Computed values

## dried a-SiO$_2$ slab with a free OH coverage of 1.4 nm⁻² and strained Si exposed at the surface, C atom (bonded to 2 H and 2 C) of intact adsorbed EtCOOH, coverage 0.69 per nm²
PBEsol ΔSCF on r²SCAN+rVV10 geometries results
remark: not checked against measurements; one small patch, and a learned potential made the glass; the surface is metastable, as it has a lower form; at best metastable, as a reacted form is lower
core-level C 1s binding-energy shift (relative to C bonded to 2 H and 2 C in gaseous EtCOOH): 0.55 eV

## Ti at the Σ19(331)[1$\bar{1}$0] STGB in fcc Cu, most stable site, one solute atom per 1.11 nm²
r2SCAN results
shortest Ti-Cu distance from the solute: 2.56 Å
Bader partial charge of the Ti impurity atom: 1.41 e
V$_{Voronoi}$ of the Ti solute: 12.7 Å^3

## clean Co(0001), C atom (in C8H10O2Ru; bonded to 2 H, C and Ru; one of 2 alike) of the adsorbed product of the step Ru(dmbd)(CO)3 → Ru(dmbd)(CO)2* + CO* (dmbd = 2,3-dimethylbutadiene), coverage 1.19 per nm²
r²SCAN+rVV10 results
remark: the product may have lower forms
d_C-H: 1.08 Å
C–C bond length: 1.41 Å
d_C-Ru: 2.29 Å
height along the surface normal, measured from the adsorbate-free slab's topmost heavy atom: 3.4 Å

## interstitial O in amorphous In-Ga-O with an In/Ga atomic ratio of 1/1, at a site where it rests at charge 0 as a peroxide ion, with O bonded to Ga at 1.96 Å, Ga at 2.01 Å, and O bonded to Ga at 1.89 Å, Fermi level at the conduction band minimum, against ½O2
r2SCAN results
remark: a learned potential made the glass; not checked against measurements, and a related check on crystals missed; one site in one model
defect formation energy E^f[X^q] for q = 0: 0.91 eV
defect formation energy E^f[X^q] for q = -2: -0.69 eV

## Ge(110) surface with all other sites capped by H, gain peak (mostly the Ge-H stretch of GeH bonded to three Ge) in the infrared difference spectrum (after less before, reacting groups only, field normal to the surface, 20 cm-1 line width) of the step PH3(g) → PH2* + H* (at two bonded surface atoms (bare Ge and bare Ge)), 1.4 nm² cell
r²SCAN+rVV10 results
remark: the product may have lower forms
ν̃_harm: 2047 cm-1

## HfF$_4$(100) with one added HfF$_4$ unit, reaction Hf* + F* + HCl(g) → HfCl* + HF(g) at the added Hf atom (originally bonded to 6 F), 1.52 nm² cell
HSE06-D3(BJ)//r²SCAN+rVV10 results
remark: not checked against measurements
reaction energy for uptake of the ligand: 0.17 eV

## gas-phase dissociative electron attachment e⁻ + ZnMe(nPr) → ZnMe⁻ + nPr
ωB97M-V//ωB97X-D3(BJ) results
remark: not checked against measurements
thermodynamic threshold (T = 0 K): 2.11 eV

## bare Ru(0001), reaction RuCpEt(CO)2 → Ru(C5H5)Et(CO)* + CO* (RuCpEt(CO)2 = dicarbonyl(cyclopentadienyl)(ethyl)ruthenium), 1.01 nm² cell, gas at 10 Pa
transition-state theory on rev-vdW-DF2//r²SCAN+rVV10 results
remark: this method missed its lab check on sticking probabilities
log10 of the net rate per site in s⁻¹ at 150 °C, ignoring competing reactions: 4.2
log10 of the net rate per site in s⁻¹ at 250 °C, ignoring competing reactions: 4.2
log10 of the net rate per site in s⁻¹ at 350 °C, ignoring competing reactions: 4.1
log10 of the net rate per site in s⁻¹ at 450 °C, ignoring competing reactions: 4.1